Calculated properties

Calculations on cubic K2O3Sn2 ((111) in-plane biaxial strain of +1.6%) with PBEsol yield a unit-cell edge length a of 8.385 Å, a crystal density of 4.098 g cm⁻³, a nearest-neighbor distance averaged over all atoms of 2.291 Å, a minimum first-shell distance around K of 2.837 Å, a maximum first-shell bond length around potassium of 3.009 Å and a lattice strain perpendicular to the (111) planes of -0.724 %. Experimentally, unstrained K2O3Sn2 (rhombohedral, R-3m) has a density of 3.98 g/cm³.
With PBE, we obtain for Al (space group Fm-3m) a bulk modulus B of 78 GPa. As measured, Al (Fm-3m) has a bulk modulus of 76 GPa (fcc).